At the r2SCAN on HSE06 geometries level, the Li_Mg–V_O pair in MgO (space group Fm-3m, No. 225) (charge 0, spin 1/2, about C4v symmetry, nucleus: Mg with 5 O at 2.03 to 2.09 Å, with the most spin) (remark: the isotropic part lacks core polarization) shows a ²⁵Mg Fermi contact term a_iso of -15.5 MHz and an anisotropic ²⁵Mg hyperfine coupling constant b (A∥ = a + 2b) of -1.86 MHz.